compound & space group & system & theory & remark & result \\
\hline
ScRhCuAl & F-43m & (110) surface, 13.1 Å film & r2SCAN & - & surface energy per unit area 1.48 J m⁻² \\
tetragonal MnGaGe(100) slab & No. 139 & 7.8 Å thick & HSE12s & - & DOS within ~0.2 eV of E_F 0.275 states/eV per atom; largest atomic spin magnetic moment 4.454 μ_B \\
rhombohedral Zr3N(11-20) slab & No. 167 & 14.0 Å thick & HSEsol & - & calculated E_g 0.00 eV \\
tetragonal Cd4S3Se & No. 115 & bromine-for-sulfur substitution (site 1 of 2), sublattice concentration 1/12 & LDA & - & calculated largest E_g near the Fermi energy 0.558 eV; calculated HOMO-LUMO gap 0.000 eV \\
orthorhombic MgPtP & No. 26 & boron-for-phosphorus substitution (site 1 of 2), sublattice concentration 1/8 & PBEsol & - & DOS within ~0.4 eV of E_F 0.237 states/eV per atom \\
trigonal AuAg8In3 & No. 156 & neutral indium-on-gold antisite defect, 48 atoms per supercell, pure elements as reference & r2SCAN+D3(BJ) & - & energy of formation -0.32 eV \\
tetragonal W8Cr & No. 139 & - & r2SCAN & - & V/N 15.5 A^3/atom \\
monoclinic Cu2InSeS2 & No. 9 & - & HSE06 & doubtful: it includes the strain energy of another functional's geometry & E_form -0.44 eV atom⁻¹ \\
tetragonal Pd8In(110) slab & No. 139 & 17.6 Å thick & LDA & - & DOS within ~0.2 eV of E_F 1.279 states/eV per atom \\
monoclinic Cu6Zn5Ge & No. 10 & neutral nitrogen at an interstitial site, 24 atoms per supercell, pure elements as reference & MACE-MPA-0 (machine-learned potential) & - & energy of formation 1.74 eV \\
Ca5MgS6 & C2/m & neutral O interstitial, 36-atom cell & HSE06 & - & calculated largest E_g near the Fermi energy 3.593 eV; calculated HOMO-LUMO gap 3.593 eV \\
triclinic NiAu5In4 & No. 2 & - & HSE06 & - & DOS within ~0.4 eV of E_F 0.326 states/eV per atom \\
rock salt HfC & - & iridium-for-hafnium substitution, sublattice concentration 1/16 & HSE06 & - & substitution energy 4.64 eV \\
monoclinic AuInTe2 & No. 4 & - & PBEsol & - & lattice constant a 6.612 Å; unit cell dimension b 4.450 Å; c-axis length 7.743 Å; D_calc 8.265 g/cm^3; average nearest-neighbour interatomic distance 2.668 Å; lattice parameter β (conventional cell) 90.27 ° \\
cubic MoAl & No. 227 & germanium-for-aluminum substitution, sublattice concentration 1/16 & HSEsol & doubtful: the average over energy may be far from the value at the Fermi level itself, and can even change the other way & DOS within ~0.4 eV of E_F 0.241 states/eV per atom \\
tetragonal zircon BiVO4 & No. 141 & yttrium-for-bismuth substitution, sublattice concentration 1/6 & PET-MAD-S 1.6 (machine-learned potential) & - & substitution energy -7.03 eV \\